Computed values

| Formula | Case | Functional | Remark | Infrared intensity (per cell, field normal to the surface) [km/mol] |
|---|---|---|---|---|
| amorphous SiO2 with 4.1 OH per nm² | band of the O-H stretch of hydrogen-bonded OH bonded to Si (the lower in wavenumber of 2 such; one mode per cell) at the reacting site before the step O-H* + SiMe3(NMe2) → O-SiMe2(NMe2)* + CH4, 1.5 nm² cell | GGA-PBEsol | not checked against measurements; one small patch, and a learned potential made the glass | 0.1 |
| (0001) surface of β-Si3N4 bearing 6.0 NH2 and 6.0 NH per square nanometer | band of the N-H stretch of weakly hydrogen-bonded NH bonded to two Si (one mode per cell) at the reacting site before the step N-H* + SiMe3Cl → N-SiMe2Cl* + CH4, cell covering 1.5 square nanometres | rev-vdW-DF2 | not checked against measurements | 12 |
| H-saturated Si(100)-2×1 (two H per dimer, one on each Si) | band of the umbrella of CH3 bonded to C (mixed with the wag of CH2 bonded to C and N; one mode per cell) at the reacting site after the step Si-H* + Hf(NEtMe)4 → Si-NEtMe* + HfH(NEtMe)3, cell covering 1.2 square nanometres | r²SCAN+rVV10 | not checked against measurements; this method's intensities are noisy on Si and Ge, and weak ones by twofold or more; the product may have lower forms | 16 |
| bare α-Al2O3(0001) | band of the Si-O stretch of O bonded to three Al and Si (mixed with the skeletal bend at Al bonded to six O; symmetric Al-O stretch of O bonded to three Al and Si; one mode per cell) at the reacting site after the step SiMe3(NMe2) → SiMe3* + NMe2*, 1.4 nm² cell | GGA-PBEsol | not checked against measurements; the product may have lower forms; less sure, as it couples to atoms that were held | 130 |
| Ge(100)-(2×1), with one OH and one H on each dimer, and every OH on the same side of the row | band of the rock of CH3 bonded to C (mixed with the rock of CH3 bonded to N; the highest in wavenumber of 3 such; 4 modes per cell) at the reacting site after the step O-H* + Hf(NEtMe)4 → O-Hf(NEtMe)3* + HNEtMe, 1.3 nm² cell | rev-vdW-DF2 | not checked against measurements; the product may have lower forms | 11 |
| AlN(10-10), with one NH2 on each top Al and one H on each top N | band of the antisymmetric Al-N stretch of NH bonded to three Al (mixed with the skeletal bend at NH bonded to three Al; one mode per cell) at the reacting site after the step N-H* + HfCl4 → N-HfCl3* + HCl, 0.9 nm² cell | rev-vdW-DF2 | not checked against measurements; the product may have lower forms; less sure, as it couples to atoms that were held | 0.3 |